Computed values

Compound  Symmetry  Method  Remark  Result
ZnPSeS2  C2/m  r²SCAN and r²SCAN+rVV10  -  high-frequency dielectric constant 6.45; ionic dielectric constant 7.68; refractive index (RI) 2.54; n_max − n_min 0.618; R (below Eg) 0.189; electronic polarizability 16.2 Å³ per formula unit
cesium hexafluorotitanate (Cs2TiF6)  P-3m1, trigonal  DFT (r2SCAN)  -  maximum polar LO phonon wavenumber 647 cm-1
Au2SrGeSe2S2  C2, monoclinic  DFT (r2SCAN)  -  Kurtz–Perry effective second-harmonic generation coefficient dKP 14.8 pm/V; max. d_SHG (all polarizations parallel) 23.6 pm/V; Miller's delta 0.078 pm/V
marcasite-type ruthenium diphosphide  -  DFT (r2SCAN)  without LO-TO splitting  highest Γ-point phonon frequency 507 cm-1